First-principles data

VSe (space group P63/mmc), on the lattice of VP; DFT-PBE; theoretical band-gap energy: 0.0 eV
hexagonal TaB2; rSCAN (remark: doubtful); density of states N(E) averaged over approximately EF ± 0.4 eV: 0.302 states/eV per atom
K3AuO (space group Pm-3m), -1.5% biaxial strain in the (001) plane; DFT-PBEsol; arithmetic mean of the Voigt and Reuss shear moduli: 13.34 GPa; VRH-averaged elastic modulus E: 33.70 GPa; elastic strain energy: 2.234 meV atom⁻¹; average in-plane stress (σxx + σyy)/2 (tensile > 0): -0.848 GPa; Poisson's ratio (Voigt–Reuss–Hill average): 0.263
Ta (space group Im-3m), under biaxial strain of +0.5% in the (001) plane; DFT-r2SCAN; basal-plane resistivity due to electron-phonon scattering at 300 K: 14.73 μΩ cm; phonon contribution to the c-axis resistivity at 300 K: 14.40 μΩ cm; electron-phonon coupling constant λ: 1.030; conduction-electron mean free path at 300 K: 3.312 nm; vs experiment: unstrained Ta (Im-3m): resistivity = 12.4 μΩ cm (bulk), electron–phonon coupling constant = 0.65 (empirical value); unstrained Ta (bcc, Im-3m): resistivity = 12.4 μΩ cm (291 K)